Relaxed structures from a DFT study of these cases:
- a 2-atom Fe cluster on β-Si3N4(10-10) with 4.5 NH2 and 4.5 NH per nm²
- a single Fe adatom on β-Si3N4(10-10) with 4.5 NH2 and 4.5 NH per nm²
- a 3-atom Fe cluster on β-Si3N4(10-10) with 4.5 NH2 and 4.5 NH per nm²
- a 4-atom Fe cluster on β-Si3N4(10-10) with 4.5 NH2 and 4.5 NH per nm²
- a 5-atom Fe cluster on β-Si3N4(10-10) with 4.5 NH2 and 4.5 NH per nm²
- a 6-atom Fe cluster on β-Si3N4(10-10) with 4.5 NH2 and 4.5 NH per nm²

They can include metastable forms and reference structures, such as a clean host or a free molecule. Learned potentials proposed many of the starting structures, and made any amorphous part.

A slab (Fe4H30N54Si36, net moment 12 μB), relaxed in PBEsol with the first 48 atoms held:
124
Lattice="11.5584 0 0 -1.5723 11.451 0 0 0 27.6" pbc="T T F"
H 10.956 0.417 2
H 8.768 2.326 2
H 6.58 4.234 2
H 4.391 6.142 2
H 2.203 8.051 2
H 0.014 9.96 2
H 4.838 0.961 3.159
H 2.649 2.87 3.159
H 0.461 4.778 3.159
H 9.831 6.686 3.159
H 7.642 8.595 3.159
H 5.454 10.504 3.159
Si 10.872 0.317 3.477
Si 8.683 2.225 3.477
Si 6.495 4.134 3.477
Si 4.306 6.042 3.477
Si 2.118 7.951 3.477
Si -0.071 9.859 3.477
N 5.232 0.477 3.956
N 9.247 0.663 3.975
N 3.044 2.386 3.956
N 7.058 2.571 3.975
N 0.855 4.294 3.956
N 4.87 4.48 3.975
N 10.225 6.203 3.956
N 2.681 6.388 3.975
N 8.037 8.111 3.956
N 0.493 8.297 3.975
N 5.848 10.02 3.956
N 9.863 10.205 3.975
N 0.355 1.511 4.179
N 9.725 3.42 4.179
N 7.536 5.328 4.179
N 5.348 7.237 4.179
N 3.159 9.145 4.179
N 0.971 11.054 4.179
Si 1.998 1.186 4.629
Si -0.19 3.095 4.629
Si 9.18 5.004 4.629
Si 6.991 6.912 4.629
Si 4.803 8.82 4.629
Si 2.614 10.729 4.629
Si 6.138 1.516 4.997
Si 3.95 3.425 4.997
Si 1.761 5.333 4.997
Si -0.427 7.242 4.997
Si 8.943 9.15 4.997
Si 6.754 11.059 4.997
N 5.063 2.502 5.95
N 0.7 6.333 5.938
N 10.054 8.233 5.95
N 7.264 0.604 5.961
N 2.876 4.412 5.954
N 7.88 10.162 5.962
N 2.118 1.274 6.369
N -0.085 3.17 6.359
N 9.291 5.1 6.355
N 7.118 7.01 6.363
N 4.928 8.917 6.367
N 2.73 10.822 6.37
Si 3.258 0.379 7.337
Si 1.077 2.295 7.324
Si 10.439 4.21 7.299
Si 8.245 6.102 7.328
Si 6.07 8.019 7.325
Si 3.876 9.926 7.327
Si 7.404 0.76 7.696
Si 5.207 2.662 7.675
Si 3.011 4.565 7.686
Si 0.849 6.473 7.658
Si 10.182 8.365 7.675
Si 8.013 10.306 7.696
N 6.852 2.346 8.136
N 4.658 4.247 8.138
N 0.28 8.058 8.109
N 9.056 0.447 8.22
N 2.489 6.164 8.157
N 9.655 9.954 8.168
N 4.175 1.451 8.298
N 1.97 3.365 8.314
N -0.195 5.276 8.259
N 9.147 7.169 8.328
N 6.978 9.091 8.322
N 4.804 10.986 8.304
N 0.194 1.258 8.418
N 9.547 3.209 8.411
N 7.355 5.086 8.425
N 5.192 6.994 8.43
N 2.98 8.898 8.425
N 0.801 10.809 8.474
Si 10.132 1.65 8.88
Si 7.9 3.504 8.886
Si 5.717 5.396 8.878
Si 3.557 7.321 8.894
Si 1.336 9.204 8.858
Si -0.859 11.127 8.884
H 7.308 8.649 9.181
H 4.062 1.376 9.307
H 1.656 3.467 9.29
H -0.116 5.078 9.285
H 9.404 6.798 9.258
H 4.941 10.691 9.27
N 10.205 1.818 10.648
N 7.82 3.175 10.587
N 5.61 5.051 10.572
N 3.466 7.223 10.621
N 1.145 8.77 10.589
N -1.094 10.937 10.596
Fe 0.232 6.881 10.795
H 6.859 3.334 10.918
H 9.239 1.869 11.027
Fe 10.845 3.775 10.96
H 4.679 4.932 10.972
H 2.762 6.571 11.016
H 2.082 8.622 11.014
H 10.037 10.088 10.964
H 10.739 1.036 11.057
H 8.433 3.824 11.126
H 4.356 7.127 11.107
H 0.612 9.474 11.112
H 6.229 5.543 11.219
H -0.501 11.408 11.277
Fe 0.902 4.984 11.861
Fe 10.28 5.751 11.931

A slab (Fe4H30N54Si36, net moment 12 μB), relaxed in rev-vdW-DF2 with the first 48 atoms held:
124
Lattice="11.5584 0 0 -1.5723 11.451 0 0 0 27.6" pbc="T T F"
H 10.956 0.417 2
H 8.768 2.326 2
H 6.58 4.234 2
H 4.391 6.142 2
H 2.203 8.051 2
H 0.014 9.96 2
H 4.838 0.961 3.159
H 2.649 2.87 3.159
H 0.461 4.778 3.159
H 9.831 6.686 3.159
H 7.642 8.595 3.159
H 5.454 10.504 3.159
Si 10.872 0.317 3.477
Si 8.683 2.225 3.477
Si 6.495 4.134 3.477
Si 4.306 6.042 3.477
Si 2.118 7.951 3.477
Si -0.071 9.859 3.477
N 5.232 0.477 3.956
N 9.247 0.663 3.975
N 3.044 2.386 3.956
N 7.058 2.571 3.975
N 0.855 4.294 3.956
N 4.87 4.48 3.975
N 10.225 6.203 3.956
N 2.681 6.388 3.975
N 8.037 8.111 3.956
N 0.493 8.297 3.975
N 5.848 10.02 3.956
N 9.863 10.205 3.975
N 0.355 1.511 4.179
N 9.725 3.42 4.179
N 7.536 5.328 4.179
N 5.348 7.237 4.179
N 3.159 9.145 4.179
N 0.971 11.054 4.179
Si 1.998 1.186 4.629
Si -0.19 3.095 4.629
Si 9.18 5.004 4.629
Si 6.991 6.912 4.629
Si 4.803 8.82 4.629
Si 2.614 10.729 4.629
Si 6.138 1.516 4.997
Si 3.95 3.425 4.997
Si 1.761 5.333 4.997
Si -0.427 7.242 4.997
Si 8.943 9.15 4.997
Si 6.754 11.059 4.997
N 0.699 6.33 5.945
N 7.263 0.601 5.965
N 5.061 2.5 5.952
N 2.875 4.413 5.959
N 10.054 8.232 5.952
N 7.878 10.158 5.967
N 2.112 1.273 6.373
N -0.085 3.173 6.364
N 9.284 5.097 6.359
N 7.114 7.008 6.366
N 4.923 8.917 6.37
N 2.724 10.822 6.373
Si 3.255 0.38 7.344
Si 1.074 2.296 7.332
Si 10.435 4.21 7.308
Si 8.244 6.104 7.337
Si 6.068 8.019 7.331
Si 3.873 9.927 7.334
Si 7.408 0.765 7.702
Si 5.209 2.67 7.679
Si 3.018 4.576 7.693
Si 0.85 6.48 7.669
Si 10.191 8.374 7.679
Si 8.02 10.312 7.703
N 6.856 2.354 8.133
N 4.666 4.258 8.141
N 0.29 8.07 8.115
N 9.062 0.453 8.231
N 2.492 6.173 8.174
N 9.665 9.965 8.167
N 4.172 1.458 8.308
N 1.976 3.37 8.319
N -0.197 5.279 8.269
N 9.158 7.173 8.324
N 6.979 9.098 8.315
N 4.798 10.996 8.308
N 0.197 1.268 8.443
N 9.547 3.212 8.428
N 5.197 7.003 8.448
N 2.983 8.907 8.446
N 7.362 5.095 8.452
N 0.804 10.818 8.493
Si 10.133 1.657 8.905
Si 7.899 3.505 8.899
Si 5.721 5.404 8.901
Si 3.561 7.33 8.915
Si 1.339 9.213 8.878
Si -0.856 11.134 8.901
H 4.012 1.427 9.313
H 1.696 3.443 9.304
H -0.201 5.132 9.297
H 9.341 6.858 9.286
H 7.14 8.78 9.269
H 4.815 10.799 9.307
N 7.793 3.138 10.595
N 5.601 5.049 10.592
N 3.489 7.235 10.645
N 1.148 8.797 10.622
N -1.097 10.92 10.612
N 10.214 1.812 10.681
H 6.824 3.214 10.917
H 4.672 4.936 10.994
Fe 0.245 6.886 10.965
H 10.01 10.083 10.977
H 10.746 1.031 11.087
H 9.258 1.843 11.072
Fe 10.904 3.768 11.091
H 2.812 6.584 11.074
H 4.383 7.189 11.13
H 2.078 8.694 11.062
H 0.598 9.502 11.122
H 8.355 3.782 11.179
H 6.229 5.513 11.249
H -0.525 11.394 11.308
Fe 10.249 5.742 12.048
Fe 0.928 4.992 12.06

A slab (Fe4H30N54Si36, net moment 12 μB), relaxed in PBEsol with the first 48 atoms held:
124
Lattice="11.5584 0 0 -1.5723 11.451 0 0 0 27.6" pbc="T T F"
H 10.956 0.417 2
H 8.768 2.326 2
H 6.58 4.234 2
H 4.391 6.142 2
H 2.203 8.051 2
H 0.014 9.96 2
H 4.838 0.961 3.159
H 2.649 2.87 3.159
H 0.461 4.778 3.159
H 9.831 6.686 3.159
H 7.642 8.595 3.159
H 5.454 10.504 3.159
Si 10.872 0.317 3.477
Si 8.683 2.225 3.477
Si 6.495 4.134 3.477
Si 4.306 6.042 3.477
Si 2.118 7.951 3.477
Si -0.071 9.859 3.477
N 5.232 0.477 3.956
N 9.247 0.663 3.975
N 3.044 2.386 3.956
N 7.058 2.571 3.975
N 0.855 4.294 3.956
N 4.87 4.48 3.975
N 10.225 6.203 3.956
N 2.681 6.388 3.975
N 8.037 8.111 3.956
N 0.493 8.297 3.975
N 5.848 10.02 3.956
N 9.863 10.205 3.975
N 0.355 1.511 4.179
N 9.725 3.42 4.179
N 7.536 5.328 4.179
N 5.348 7.237 4.179
N 3.159 9.145 4.179
N 0.971 11.054 4.179
Si 1.998 1.186 4.629
Si -0.19 3.095 4.629
Si 9.18 5.004 4.629
Si 6.991 6.912 4.629
Si 4.803 8.82 4.629
Si 2.614 10.729 4.629
Si 6.138 1.516 4.997
Si 3.95 3.425 4.997
Si 1.761 5.333 4.997
Si -0.427 7.242 4.997
Si 8.943 9.15 4.997
Si 6.754 11.059 4.997
N 7.252 0.592 5.942
N 7.876 10.146 5.938
N 5.062 2.504 5.956
N 2.883 4.423 5.962
N 0.693 6.331 5.959
N 10.058 8.234 5.952
N 2.103 1.274 6.363
N -0.083 3.177 6.366
N 9.303 5.088 6.366
N 7.127 7.018 6.369
N 4.943 8.943 6.367
N 2.717 10.819 6.356
Si 3.233 0.365 7.322
Si 1.046 2.27 7.331
Si 10.422 4.173 7.336
Si 8.24 6.079 7.324
Si 6.046 8.005 7.314
Si 3.847 9.914 7.312
Si 7.384 0.743 7.663
Si 5.197 2.639 7.689
Si 3.019 4.557 7.699
Si 0.825 6.467 7.694
Si 10.198 8.382 7.678
Si 8.028 10.302 7.653
N 9.029 0.413 8.1
N 6.843 2.307 8.146
N 9.649 9.967 8.134
N 4.66 4.215 8.188
N 2.464 6.138 8.195
N 0.261 8.045 8.173
N 4.167 1.417 8.306
N 1.957 3.353 8.31
N -0.246 5.272 8.32
N 9.113 7.194 8.329
N 4.806 10.946 8.303
N 0.157 1.263 8.444
N 7.353 5.056 8.408
N 5.144 6.958 8.353
N 2.938 8.882 8.363
N 7.014 9.048 8.362
N 0.771 10.799 8.412
N 9.538 3.161 8.454
H 7.687 8.392 8.821
Si 10.062 1.56 8.903
Si 7.879 3.477 8.898
Si 5.711 5.41 8.893
Si 3.535 7.342 8.867
Si 1.323 9.221 8.891
Si -0.858 11.125 8.903
H 0.003 4.9 9.237
H 9.454 6.765 9.192
H 4.234 1.186 9.301
H 2.123 3.039 9.266
H 4.456 11.11 9.286
Fe 6.039 9.907 9.971
N 9.837 1.174 10.554
N 7.539 3.292 10.581
N 5.511 5.401 10.61
N 3.486 7.277 10.635
N 1.31 8.969 10.6
N -0.923 10.801 10.599
H 9.02 0.592 10.82
H 7.348 2.325 10.874
H 2.512 7.468 10.944
H 5.944 4.555 11.009
H 3.865 6.36 10.951
H 0.392 9.219 10.994
H 9.692 10.971 10.971
H 5.937 6.229 11.055
H 2.04 9.525 11.079
H -0.258 11.343 11.157
H 10.167 1.753 11.321
H 8.163 3.735 11.256
Fe 4.658 8.755 11.315
Fe 4.894 10.984 11.671
Fe 6.601 9.528 12.152

A slab (Fe4H30N54Si36, net moment 12 μB), relaxed in rev-vdW-DF2 with the first 48 atoms held:
124
Lattice="11.5584 0 0 -1.5723 11.451 0 0 0 27.6" pbc="T T F"
H 10.956 0.417 2
H 8.768 2.326 2
H 6.58 4.234 2
H 4.391 6.142 2
H 2.203 8.051 2
H 0.014 9.96 2
H 4.838 0.961 3.159
H 2.649 2.87 3.159
H 0.461 4.778 3.159
H 9.831 6.686 3.159
H 7.642 8.595 3.159
H 5.454 10.504 3.159
Si 10.872 0.317 3.477
Si 8.683 2.225 3.477
Si 6.495 4.134 3.477
Si 4.306 6.042 3.477
Si 2.118 7.951 3.477
Si -0.071 9.859 3.477
N 5.232 0.477 3.956
N 9.247 0.663 3.975
N 3.044 2.386 3.956
N 7.058 2.571 3.975
N 0.855 4.294 3.956
N 4.87 4.48 3.975
N 10.225 6.203 3.956
N 2.681 6.388 3.975
N 8.037 8.111 3.956
N 0.493 8.297 3.975
N 5.848 10.02 3.956
N 9.863 10.205 3.975
N 0.355 1.511 4.179
N 9.725 3.42 4.179
N 7.536 5.328 4.179
N 5.348 7.237 4.179
N 3.159 9.145 4.179
N 0.971 11.054 4.179
Si 1.998 1.186 4.629
Si -0.19 3.095 4.629
Si 9.18 5.004 4.629
Si 6.991 6.912 4.629
Si 4.803 8.82 4.629
Si 2.614 10.729 4.629
Si 6.138 1.516 4.997
Si 3.95 3.425 4.997
Si 1.761 5.333 4.997
Si -0.427 7.242 4.997
Si 8.943 9.15 4.997
Si 6.754 11.059 4.997
N 7.254 0.594 5.942
N 7.872 10.143 5.942
N 5.062 2.501 5.959
N 2.882 4.42 5.966
N 0.692 6.328 5.963
N 10.055 8.232 5.957
N 2.093 1.272 6.366
N -0.089 3.177 6.369
N 9.293 5.086 6.369
N 7.115 7.008 6.371
N 4.941 8.947 6.377
N 2.715 10.825 6.364
Si 3.225 0.368 7.33
Si 1.04 2.271 7.337
Si 10.417 4.176 7.34
Si 8.237 6.082 7.335
Si 6.047 8.003 7.327
Si 3.844 9.915 7.322
Si 7.396 0.757 7.661
Si 5.202 2.648 7.693
Si 3.021 4.562 7.706
Si 0.828 6.473 7.702
Si 10.197 8.384 7.689
Si 8.031 10.303 7.66
N 9.035 0.422 8.103
N 6.851 2.318 8.142
N 9.652 9.974 8.148
N 4.666 4.221 8.191
N 2.471 6.145 8.199
N 0.267 8.055 8.176
N 4.178 1.414 8.311
N 1.969 3.347 8.31
N -0.237 5.27 8.316
N 9.118 7.192 8.327
N 4.795 10.97 8.332
N 7.355 5.067 8.438
N 5.151 6.969 8.389
N 2.942 8.893 8.391
N 6.983 9.078 8.359
N 0.771 10.811 8.436
N 0.156 1.272 8.461
N 9.538 3.171 8.469
Si 10.062 1.571 8.918
Si 7.88 3.485 8.918
Si 5.711 5.413 8.918
Si 3.536 7.347 8.894
Si 1.321 9.228 8.911
Si -0.861 11.134 8.927
H 7.559 8.485 8.977
H 4.26 11.313 9.148
H 4.041 1.359 9.322
H 1.987 3.151 9.309
H -0.112 4.993 9.289
H 9.348 6.843 9.258
Fe 5.923 10.009 10.004
N 9.835 1.2 10.573
N 7.536 3.281 10.599
N 5.486 5.37 10.634
N 1.284 8.959 10.62
N -0.935 10.811 10.624
N 3.472 7.27 10.666
H 9.032 0.618 10.859
H 7.383 2.317 10.913
H 5.851 4.498 11.035
H 3.819 6.348 10.986
H 2.503 7.465 10.975
H 0.355 9.148 11.012
H 9.69 10.975 11.014
H 5.928 6.164 11.118
H 1.977 9.524 11.136
H -0.253 11.317 11.194
H 10.169 1.791 11.33
H 8.103 3.781 11.283
Fe 4.686 8.733 11.402
Fe 4.91 10.967 11.868
Fe 6.706 9.489 12.112

A slab (Fe5H30N54Si36, net moment 16 μB), relaxed in r2SCAN+rVV10 with the first 48 atoms held:
125
Lattice="11.5584 0 0 -1.5723 11.451 0 0 0 27.6" pbc="T T F"
H 10.956 0.417 2
H 8.768 2.326 2
H 6.58 4.234 2
H 4.391 6.142 2
H 2.203 8.051 2
H 0.014 9.96 2
H 4.838 0.961 3.159
H 2.649 2.87 3.159
H 0.461 4.778 3.159
H 9.831 6.686 3.159
H 7.642 8.595 3.159
H 5.454 10.504 3.159
Si 10.872 0.317 3.477
Si 8.683 2.225 3.477
Si 6.495 4.134 3.477
Si 4.306 6.042 3.477
Si 2.118 7.951 3.477
Si -0.071 9.859 3.477
N 5.232 0.477 3.956
N 9.247 0.663 3.975
N 3.044 2.386 3.956
N 7.058 2.571 3.975
N 0.855 4.294 3.956
N 4.87 4.48 3.975
N 10.225 6.203 3.956
N 2.681 6.388 3.975
N 8.037 8.111 3.956
N 0.493 8.297 3.975
N 5.848 10.02 3.956
N 9.863 10.205 3.975
N 0.355 1.511 4.179
N 9.725 3.42 4.179
N 7.536 5.328 4.179
N 5.348 7.237 4.179
N 3.159 9.145 4.179
N 0.971 11.054 4.179
Si 1.998 1.186 4.629
Si -0.19 3.095 4.629
Si 9.18 5.004 4.629
Si 6.991 6.912 4.629
Si 4.803 8.82 4.629
Si 2.614 10.729 4.629
Si 6.138 1.516 4.997
Si 3.95 3.425 4.997
Si 1.761 5.333 4.997
Si -0.427 7.242 4.997
Si 8.943 9.15 4.997
Si 6.754 11.059 4.997
N 2.875 4.417 5.95
N 0.683 6.319 5.942
N 10.058 8.226 5.945
N 7.267 0.61 5.951
N 5.062 2.51 5.951
N 7.883 10.154 5.952
N 7.093 6.996 6.349
N 4.91 8.909 6.345
N 2.115 1.272 6.361
N -0.081 3.175 6.365
N 9.301 5.108 6.359
N 2.722 10.812 6.351
Si 3.25 0.36 7.309
Si 1.063 2.277 7.312
Si 10.422 4.193 7.309
Si 8.23 6.104 7.308
Si 6.038 8.002 7.299
Si 3.857 9.902 7.3
Si 7.371 0.727 7.684
Si 5.179 2.644 7.68
Si 3.001 4.557 7.679
Si 0.818 6.455 7.664
Si 10.185 8.355 7.669
Si 7.999 10.262 7.685
N 6.822 2.317 8.147
N 2.449 6.135 8.143
N 0.268 8.031 8.132
N 9.653 9.938 8.147
N 9.023 0.4 8.201
N 4.635 4.225 8.169
N 4.139 1.435 8.307
N 1.965 3.341 8.306
N -0.21 5.242 8.283
N 9.142 7.161 8.287
N 6.957 9.059 8.261
N 4.753 10.978 8.263
N 0.165 1.235 8.394
N 9.51 3.161 8.385
N 7.326 5.069 8.37
N 5.135 6.979 8.366
N 2.961 8.875 8.372
N 0.781 10.773 8.378
Si 10.099 1.609 8.841
Si 7.875 3.499 8.825
Si 5.696 5.418 8.846
Si 1.333 9.194 8.823
Si -0.852 11.114 8.828
Si 3.512 7.302 8.857
H 4.419 1.061 9.21
H 2.296 2.917 9.162
H -0.038 4.931 9.228
H 8.868 7.252 9.259
H 6.901 8.985 9.281
H 4.761 10.853 9.28
N 3.438 7.01 10.549
N 1.127 9.027 10.541
N 10.028 1.514 10.585
N 7.675 3.311 10.58
N 5.691 5.219 10.572
N -0.962 10.902 10.59
Fe 7.025 11.282 10.725
H 6.817 3.876 10.796
H -0.228 10.193 10.81
H 4.754 5.34 10.946
H 0.744 8.154 10.873
H 6.255 5.936 11.028
H 2.533 6.846 10.961
H 0.912 0.273 11.108
H 10.857 1.262 11.096
H 9.529 2.228 11.09
H 8.401 3.787 11.112
H 1.904 9.308 11.132
Fe 6.944 1.392 11.214
H 3.983 7.627 11.152
Fe 8.817 9.889 11.208
Fe 6.735 9.188 11.913
Fe 5.006 10.663 11.904

A slab (Fe5H30N54Si36, net moment 16 μB), relaxed in r2SCAN+rVV10 with the first 48 atoms held:
125
Lattice="11.5584 0 0 -1.5723 11.451 0 0 0 27.6" pbc="T T F"
H 10.956 0.417 2
H 8.768 2.326 2
H 6.58 4.234 2
H 4.391 6.142 2
H 2.203 8.051 2
H 0.014 9.96 2
H 4.838 0.961 3.159
H 2.649 2.87 3.159
H 0.461 4.778 3.159
H 9.831 6.686 3.159
H 7.642 8.595 3.159
H 5.454 10.504 3.159
Si 10.872 0.317 3.477
Si 8.683 2.225 3.477
Si 6.495 4.134 3.477
Si 4.306 6.042 3.477
Si 2.118 7.951 3.477
Si -0.071 9.859 3.477
N 5.232 0.477 3.956
N 9.247 0.663 3.975
N 3.044 2.386 3.956
N 7.058 2.571 3.975
N 0.855 4.294 3.956
N 4.87 4.48 3.975
N 10.225 6.203 3.956
N 2.681 6.388 3.975
N 8.037 8.111 3.956
N 0.493 8.297 3.975
N 5.848 10.02 3.956
N 9.863 10.205 3.975
N 0.355 1.511 4.179
N 9.725 3.42 4.179
N 7.536 5.328 4.179
N 5.348 7.237 4.179
N 3.159 9.145 4.179
N 0.971 11.054 4.179
Si 1.998 1.186 4.629
Si -0.19 3.095 4.629
Si 9.18 5.004 4.629
Si 6.991 6.912 4.629
Si 4.803 8.82 4.629
Si 2.614 10.729 4.629
Si 6.138 1.516 4.997
Si 3.95 3.425 4.997
Si 1.761 5.333 4.997
Si -0.427 7.242 4.997
Si 8.943 9.15 4.997
Si 6.754 11.059 4.997
N 2.879 4.415 5.947
N 0.692 6.322 5.949
N 10.06 8.225 5.948
N 7.26 0.603 5.95
N 5.065 2.512 5.951
N 7.868 10.141 5.951
N 2.126 1.289 6.353
N -0.068 3.206 6.356
N 9.291 5.111 6.355
N 7.091 6.998 6.354
N 4.897 8.903 6.351
N 2.72 10.816 6.355
Si 3.242 0.37 7.31
Si 1.061 2.281 7.3
Si 10.427 4.204 7.302
Si 8.235 6.106 7.309
Si 6.038 8.009 7.3
Si 3.853 9.912 7.308
Si 7.375 0.721 7.683
Si 5.19 2.635 7.678
Si 3.008 4.554 7.668
Si 0.818 6.467 7.674
Si 10.18 8.364 7.675
Si 7.987 10.26 7.684
N 6.831 2.308 8.143
N 2.462 6.134 8.138
N 9.633 9.943 8.129
N 9.024 0.402 8.187
N 4.647 4.223 8.165
N 0.266 8.044 8.152
N 0.159 1.235 8.348
N 4.154 1.43 8.3
N 1.974 3.344 8.277
N -0.22 5.26 8.287
N 5.124 6.962 8.348
N 9.145 7.157 8.304
N 6.945 9.059 8.282
N 4.761 10.972 8.281
N 9.515 3.17 8.364
N 7.34 5.066 8.386
N 2.95 8.89 8.391
N 0.767 10.8 8.386
Si 10.102 1.613 8.813
Si 7.878 3.484 8.829
Si 5.707 5.418 8.814
Si 3.51 7.323 8.821
Si -0.872 11.107 8.836
Si 1.316 9.225 8.851
H 4.394 1.067 9.213
H -0.528 5.359 9.243
H 8.77 7.332 9.232
H 2.01 3.133 9.263
H 6.819 9.009 9.3
H 4.888 10.732 9.271
N 7.673 3.307 10.541
N -1.056 10.906 10.529
N 10.043 1.506 10.573
N 5.747 5.355 10.584
N 3.378 7.236 10.584
N 1.256 8.986 10.566
H 6.336 4.539 10.827
H 2.459 7.674 10.798
H 10.899 1.089 10.939
H 7.441 2.384 10.913
H 3.32 6.288 10.942
H 9.744 10.35 10.916
H 9.845 2.377 11.046
H 0.329 8.957 10.967
Fe 7.036 11.421 10.967
H 4.862 5.208 11.055
H 1.841 9.613 11.118
H 8.272 3.807 11.184
H -0.348 11.142 11.206
Fe 6.504 7.129 11.385
Fe 4.72 8.408 11.767
Fe 5.039 10.769 11.887
Fe 6.904 9.355 12.106

A slab (Fe5H30N54Si36, net moment 16 μB), relaxed in r2SCAN+rVV10 with the first 48 atoms held:
125
Lattice="11.5584 0 0 -1.5723 11.451 0 0 0 27.6" pbc="T T F"
H 10.956 0.417 2
H 8.768 2.326 2
H 6.58 4.234 2
H 4.391 6.142 2
H 2.203 8.051 2
H 0.014 9.96 2
H 4.838 0.961 3.159
H 2.649 2.87 3.159
H 0.461 4.778 3.159
H 9.831 6.686 3.159
H 7.642 8.595 3.159
H 5.454 10.504 3.159
Si 10.872 0.317 3.477
Si 8.683 2.225 3.477
Si 6.495 4.134 3.477
Si 4.306 6.042 3.477
Si 2.118 7.951 3.477
Si -0.071 9.859 3.477
N 5.232 0.477 3.956
N 9.247 0.663 3.975
N 3.044 2.386 3.956
N 7.058 2.571 3.975
N 0.855 4.294 3.956
N 4.87 4.48 3.975
N 10.225 6.203 3.956
N 2.681 6.388 3.975
N 8.037 8.111 3.956
N 0.493 8.297 3.975
N 5.848 10.02 3.956
N 9.863 10.205 3.975
N 0.355 1.511 4.179
N 9.725 3.42 4.179
N 7.536 5.328 4.179
N 5.348 7.237 4.179
N 3.159 9.145 4.179
N 0.971 11.054 4.179
Si 1.998 1.186 4.629
Si -0.19 3.095 4.629
Si 9.18 5.004 4.629
Si 6.991 6.912 4.629
Si 4.803 8.82 4.629
Si 2.614 10.729 4.629
Si 6.138 1.516 4.997
Si 3.95 3.425 4.997
Si 1.761 5.333 4.997
Si -0.427 7.242 4.997
Si 8.943 9.15 4.997
Si 6.754 11.059 4.997
N 5.064 2.508 5.949
N 2.872 4.41 5.943
N 0.686 6.325 5.941
N 10.06 8.226 5.942
N 7.865 10.133 5.948
N 7.255 0.597 5.951
N 2.116 1.286 6.354
N -0.07 3.196 6.362
N 9.312 5.124 6.367
N 7.093 6.999 6.356
N 4.916 8.909 6.352
N 2.728 10.82 6.356
Si 3.237 0.369 7.304
Si 1.045 2.264 7.311
Si 10.409 4.176 7.311
Si 8.216 6.087 7.311
Si 6.029 7.989 7.312
Si 3.857 9.903 7.304
Si 7.388 0.733 7.68
Si 5.196 2.646 7.677
Si 3.005 4.547 7.665
Si 0.829 6.477 7.659
Si 10.195 8.376 7.664
Si 7.995 10.266 7.674
N 6.833 2.312 8.149
N 2.45 6.126 8.111
N 0.291 8.064 8.109
N 9.636 9.934 8.126
N 9.025 0.385 8.166
N 4.631 4.223 8.154
N 4.136 1.446 8.29
N 1.931 3.361 8.3
N -0.219 5.248 8.341
N 9.177 7.129 8.305
N 6.97 9.039 8.286
N 4.764 10.975 8.286
N 0.151 1.238 8.38
N 9.507 3.135 8.351
N 7.309 5.059 8.362
N 5.134 6.975 8.394
N 2.965 8.866 8.37
N 0.751 10.798 8.367
Si 7.89 3.504 8.85
Si 1.344 9.246 8.822
Si 10.07 1.582 8.868
H 0.363 4.661 8.945
Si 5.689 5.396 8.873
Si 3.497 7.282 8.851
Si -0.892 11.115 8.85
H 4.303 1.137 9.237
H 2.169 3.009 9.217
H 8.721 7.4 9.186
H 6.916 8.917 9.289
H 4.861 10.721 9.258
Fe 10.329 6.133 10.044
N 3.321 7 10.526
N -1.132 10.909 10.529
N 9.858 1.532 10.572
N 7.801 3.385 10.592
N 5.659 5.144 10.57
N 1.324 9.212 10.591
H 8.151 2.475 10.901
H 6.847 3.569 10.908
H 2.446 6.642 10.912
H -1.369 9.993 10.914
H 10.145 0.659 10.997
H 4.752 5.284 10.995
H 2.238 8.991 10.974
H 0.974 10.08 10.983
H 10.281 2.309 11.082
H 6.364 5.668 11.094
H 0.778 0.099 11.231
H 3.929 7.385 11.232
Fe -0.005 7.7 11.269
Fe 9.005 4.843 11.537
Fe 9.339 7.12 11.964
Fe -0.433 5.549 12.192
